## Si6 Ta2 V1 (C222)
MACE-MPA-0 (machine-learned potential) results
formation energy per atom: -0.5 eV atom⁻¹

## Mn1 O3 Tl1 (P6<sub>3</sub>cm)
r2SCAN meta-GGA results
net spin moment: 0.8 μB/atom

## MnP-type FeAs (Pnma), (010) plane strained biaxially by +2.4%, remaining dimensions unchanged
r2SCAN meta-GGA results
remark: doubtful
N(E) within ~0.2 eV of E<sub>F</sub>: 0.112 states/eV per atom

## ordered PbS<sub>0.5</sub>Se<sub>0.5</sub> (P4/nmm)
rVV10 results
remark: without LO-TO splitting
highest optical phonon frequency at Γ: 180 cm⁻¹

## Re1 S8 Ti3 (P-6m2)
r2SCAN+rVV10 results
calculated bandgap: 0.0 eV

## ordered Sn<sub>0.25</sub>Si<sub>0.75</sub> (Fmm2), (010) in-plane biaxial strain of -1.5%
SevenNet-l3i5 (machine-learned potential) results
lowest q = 0 optical phonon frequency ν<sub>opt</sub> (minus sign if imaginary): 132.0 cm⁻¹

## S3 Se1 Ti1 W1 (P3m1)
DFT-LDA results
remark: doubtful: it includes the strain energy of another functional's geometry
formation energy per atom: -1.2 eV atom⁻¹

## cassiterite (SnO<sub>2</sub>), under 4 GPa pressure
rigid-ion Morse (force field) results
lowest q = 0 optical phonon frequency ν<sub>opt</sub> (minus sign if imaginary): 160.5 cm⁻¹